Computed values

Within r²SCAN, cubic Si in Fd-3m (under equibiaxial tensile strain in the (100) plane, relaxed along the normal) is found to have a stored elastic energy when biaxially strained by 0.8% of 1.5 meV per atom, a stored elastic energy when biaxially strained by 2% of 9.0 meV per atom, a stored elastic energy when biaxially strained by 4% of 34.6 meV per atom, a stored elastic energy when biaxially strained by 6% of 74.8 meV per atom, a stored elastic energy when biaxially strained by 8% of 127.4 meV per atom and a stored elastic energy when biaxially strained by 10% of 190.2 meV per atom. Within r²SCAN, an ordered alloy formed by replacing 1 out of every 6 Al atoms with B in AlN in P63mc (wurtzite phase, neutral Al5BN6 cell with P31m symmetry, sheared on the (10-10) plane in the [-12-10] direction, all other stresses relaxed to zero) is found to have an E_strain at shear strain γ = 19.2% of 140.6 meV per atom and an E_strain at shear strain γ = 20.1% of 151.0 meV per atom. cubic TiN in Fm-3m (fully relaxed (110)[1-10] shear deformation) was studied in r²SCAN, where its E_strain at shear strain γ = 1.4% equals 1.4 meV per atom, its E_strain at shear strain γ = 3.5% equals 8.9 meV per atom, its E_strain at shear strain γ = 7% equals 34.4 meV per atom and its E_strain at shear strain γ = 10.5% equals 75.0 meV per atom. cubic InP in F-43m (under equibiaxial tensile strain in the (110) plane, relaxed along the normal) was studied in r²SCAN, where its stored elastic energy when biaxially strained by 12% equals 260.0 meV per atom, its stored elastic energy when biaxially strained by 14% equals 337.9 meV per atom, its stored elastic energy when biaxially strained by 16% equals 420.2 meV per atom, its stored elastic energy when biaxially strained by 18% equals 504.8 meV per atom and its stored elastic energy when biaxially strained by 20% equals 589.8 meV per atom. rhombohedral Al2O3 in R-3c (α-Al2O3 structure type, biaxial tension, εxx = εyy, σzz = 0, z ⊥ (11-20)) was studied in r²SCAN (remark: past the first instability in r2SCAN), where its stored elastic energy when biaxially strained by 10% equals 218.7 meV per atom, its stored elastic energy when biaxially strained by 12% equals 292.2 meV per atom, its stored elastic energy when biaxially strained by 14% equals 365.9 meV per atom and its stored elastic energy when biaxially strained by 16% equals 436.6 meV per atom. NiSi in Pnma (MnP-type structure, axes b < a < c, in shear on (010) along [100], other stresses relaxed) was studied in r²SCAN, where its E_strain at shear strain γ = 1.4% equals 1.0 meV per atom, its E_strain at shear strain γ = 3.5% equals 6.3 meV per atom, its E_strain at shear strain γ = 7% equals 24.9 meV per atom, its E_strain at shear strain γ = 10.5% equals 54.1 meV per atom, its E_strain at shear strain γ = 14% equals 91.4 meV per atom and its E_strain at shear strain γ = 15.2% equals 105.4 meV per atom. Ge in Fd-3m (in tension along [210], other stresses relaxed) was studied in r²SCAN, where its deformation energy ΔE at 1% strain in tension equals 0.9 meV per atom, its deformation energy ΔE at 2.5% strain in tension equals 5.3 meV per atom, its deformation energy ΔE at 5% strain in tension equals 20.6 meV per atom, its deformation energy ΔE at 7.5% strain in tension equals 44.4 meV per atom, its deformation energy ΔE at 10% strain in tension equals 75.7 meV per atom and its deformation energy ΔE at 12.5% strain in tension equals 112.4 meV per atom. Within r²SCAN, SiO2 in P3121 (α-quartz structure, in compression along [0001], other stresses relaxed) is found to have a strain energy at 12% compressive strain of 65.8 meV per atom. cubic NiAl in Pm-3m (uniaxial strain εzz, z ⊥ (100), εxx = εyy = εxy = 0) was studied in r²SCAN (remark: run without spin, though a magnetic state lies lower at the highest stress; past the first instability in r2SCAN), where its deformation energy ΔE at 21% strain in tension equals 238.0 meV per atom, its deformation energy ΔE at 24% strain in tension equals 295.6 meV per atom, its deformation energy ΔE at 27% strain in tension equals 356.5 meV per atom, its deformation energy ΔE at 30% strain in tension equals 420.4 meV per atom, its deformation energy ΔE at 33% strain in tension equals 486.5 meV per atom and its deformation energy ΔE at 36% strain in tension equals 554.8 meV per atom. cubic InSb in F-43m (tensile loading in the [110] direction, uniaxial stress state) was studied in r²SCAN, where its deformation energy ΔE at 1% strain in tension equals 0.6 meV per atom, its deformation energy ΔE at 2.5% strain in tension equals 4.0 meV per atom, its deformation energy ΔE at 5% strain in tension equals 15.2 meV per atom, its deformation energy ΔE at 7.5% strain in tension equals 32.5 meV per atom, its deformation energy ΔE at 10% strain in tension equals 54.9 meV per atom and its deformation energy ΔE at 12.5% strain in tension equals 81.2 meV per atom. cubic CoSi2 in Fm-3m (fluorite phase, compressive loading parallel to [100], uniaxial stress condition) was studied in r²SCAN, where its strain energy at 0.8% compressive strain equals 0.4 meV per atom, its strain energy at 2% compressive strain equals 2.4 meV per atom, its strain energy at 4% compressive strain equals 10.5 meV per atom, its strain energy at 6% compressive strain equals 26.0 meV per atom, its strain energy at 8% compressive strain equals 50.5 meV per atom and its strain energy at 10% compressive strain equals 86.3 meV per atom. Within r²SCAN, hexagonal GaN in P63mc (wurtzite phase, (11-20) biaxial tension, equal in-plane strains, zero stress normal to the plane) is found to have a stored elastic energy when biaxially strained by 12% of 349.1 meV per atom. Ru in P63/mmc (in compression along [2-1-10], other stresses relaxed) was studied in r²SCAN (remark: past the first instability in r2SCAN), where its strain energy at 14% compressive strain equals 648.5 meV per atom, its strain energy at 15.3% compressive strain equals 791.7 meV per atom, its strain energy at 16% compressive strain equals 870.0 meV per atom, its strain energy at 16.2% compressive strain equals 898.1 meV per atom, its strain energy at 16.5% compressive strain equals 925.7 meV per atom and its strain energy at 17% compressive strain equals 979.4 meV per atom.